Simulation summary

r2SCAN+rVV10 run on triclinic C24H30Fe4O14 (space group P-1, triclinic) finished: modulus of rigidity = 16.3 GPa, Young modulus = 40.9 GPa, Poisson ratio = 0.26, ρ = 1.98 g/cm³, bulk modulus (K) = 24.4 GPa, universal anisotropy index A^U = 3.0